Calculated properties

| formula | method | result |
|---|---|---|
| Ni(CH2CHCH2)(CH2CHCH) adsorption on Ni-terminated δ-Ni2Si(100), axes ordered b < a < c | rev-vdW-DF2 | shortest bond from adsorbate Ni to surface Si 2.27 Å; shortest bond from adsorbate Ni to surface Ni 2.50 Å; shortest bond from adsorbate C to surface Ni 1.99 Å; shortest bond from adsorbate C to surface Si 2.11 Å; longest Ni-C bond length within the adsorbate 2.02 Å; longest C-C bond length within the adsorbate 1.49 Å |
| Ni(CH3N(CH3)CH2CHN(CH3)CH3) adspecies on the Si-terminated (111) surface of NiSi2 | rev-vdW-DF2 | shortest bond from adsorbate Ni to surface Si 2.21 Å; shortest bond from adsorbate Ni to surface Ni 2.54 Å; shortest bond from adsorbate N to surface Si 2.03 Å; longest C-N bond length within the adsorbate 1.54 Å; Ni-C bond length within the adsorbate 1.99 Å; C-C bond length within the adsorbate 1.52 Å |
| Ni(CH2CHCH2)(CH2CHCH) adsorbed on Ni/Si-terminated NiSi(111) | rev-vdW-DF2 | shortest bond from adsorbate Ni to surface Si 2.29 Å; shortest bond from adsorbate Ni to surface Ni 2.62 Å; shortest bond from adsorbate C to surface Si 1.94 Å; longest Ni-C bond length within the adsorbate 2.16 Å; longest C-C bond length within the adsorbate 1.50 Å |